Simulation summary

InNb15 in Pm-3m, shear strain of +3% between the [001] and [110] directions
functional: DFT (PBEsol)
DOS within ~0.4 eV of E_F: 1.087 states/eV per atom
strain-induced change in total energy: 1.400 meV per atom
τ: 0.869 GPa

CdCr2Se4 in Fd-3m, on the lattice of CdCr2S4
functional: DFT (PBEsol)
DOS within ~0.4 eV of E_F: 0.211 states/eV per atom
near-E_F spin polarization: 69.40 %
largest single-site spin moment (m_max): 2.813 μ_B